| Crystal | System | Theory | Result |
|---|---|---|---|
| free pair of neutral titanium and krypton atoms | lowest-energy electronic solution found | scalar-relativistic r2SCAN | highest occupied orbital energy (1.2 Å apart) -3.66 eV; highest occupied orbital energy (1.3 Å apart) -3.00 eV; highest occupied orbital energy (1.4 Å apart) -2.69 eV; highest occupied orbital energy (1.5 Å apart) -3.06 eV; highest occupied orbital energy (1.6 Å apart) -3.10 eV; highest occupied orbital energy (1.8 Å apart) -3.29 eV |
| free pair of neutral sulfur and lanthanum atoms | lowest-energy electronic solution found | scalar-relativistic r2SCAN | highest occupied orbital energy (0.6 Å apart) -3.42 eV; highest occupied orbital energy (0.7 Å apart) -3.52 eV; highest occupied orbital energy (0.8 Å apart) -3.53 eV; highest occupied orbital energy (0.9 Å apart) -4.31 eV; highest occupied orbital energy (1 Å apart) -2.50 eV; highest occupied orbital energy (1.1 Å apart) -2.22 eV |